Simulation summary

[PET-MAD-S 1.6 (machine-learned potential)] Ga4Sb3As in P-43m: bulk modulus B_0 = 52 GPa
[r²SCAN] Sc₂AlBP₄ in Cm, #8: bulk modulus B_0 = 83 GPa
[MACE-MPA-0 (machine-learned potential)] Y3LuO6 in Cm: bulk modulus B_0 = 148 GPa
[MACE-MPA-0 (machine-learned potential)] ordered Ta₁.₅Nb₀.₅VAs₀.₅P₂.₅ in Cm, #8: bulk modulus B_0 = 197 GPa
[MACE-MPA-0 (machine-learned potential)] ordered Ga₂Te₁.₅S₀.₅Se in P1, #1: bulk modulus B_0 = 27 GPa
[MACE-MPA-0 (machine-learned potential)] TaNbP2 in Cm: bulk modulus B_0 = 214 GPa
[PET-MAD-S 1.6 (machine-learned potential)] Rb₂CdI₃Cl in Immm, #71: bulk modulus B_0 = 16 GPa
[PBE+D3(BJ)] PbCdI4 in P2/m: bulk modulus B_0 = 15 GPa
[MACE-MPA-0 (machine-learned potential)] ordered Sn₀.₅Ge₀.₅PbSe₂ in P4/mmm, #123: bulk modulus B_0 = 48 GPa
[MACE-MPA-0 (machine-learned potential)] BaSr₂Ti₂SnO₉ in P3m1, #156: bulk modulus B_0 = 159 GPa
[revPBE+D3(BJ)] Cs2Li2BrCl3 in P-4m2: bulk modulus B_0 = 17 GPa
[SevenNet-l3i5+D3(BJ) (machine-learned potential)] ordered Mg₀.₈₇₅Zn₀.₁₂₅S₀.₇₅Se₀.₁₂₅Te₀.₁₂₅ in Cm, #8: bulk modulus B_0 = 56 GPa